First-principles data

According to B2GP-PLYP-D3(BJ)//ωB97X-D3(BJ), gaseous ReO⁺ (quintet, cation of: rhenium monoxide) (remark: the singlet is spin-contaminated, so the true gap may differ much; a ground state's spin is unsure) has a spin-splitting energy E_singlet − E_quintet (no ZPE) of -0.14 eV.

At the ωB97M-V//ωB97X-D3(BJ) level, gaseous MoEt⁻ (quintet, anion of: ethylmolybdenum) (remark: the singlet is spin-contaminated, so the true gap may differ much) shows a spin-splitting energy E_singlet − E_quintet (no ZPE) of 0.79 eV.

According to B2GP-PLYP-D3(BJ)//ωB97X-D3(BJ), gaseous Mo(EtCp)H2⁻ (quintet, anion of: (ethylcyclopentadienyl)dihydridomolybdenum) (remark: the singlet is spin-contaminated, so the true gap may differ much; a ground state's spin is unsure) has a spin-splitting energy E_singlet − E_quintet (no ZPE) of 0.19 eV.

At the B2GP-PLYP-D3(BJ)//ωB97X-D3(BJ) level, gaseous RuH⁺ (quintet, cation of: ruthenium monohydride) (remark: the singlet is spin-contaminated, so the true gap may differ much; a ground state's spin is unsure) shows a spin-splitting energy E_singlet − E_quintet (no ZPE) of 0.51 eV.